| crystal | symmetry | theory | total magnetic moment per atom [μB/atom] |
|---|---|---|---|
| CoZn3O4 | Pm | HSE06 | 0.00 |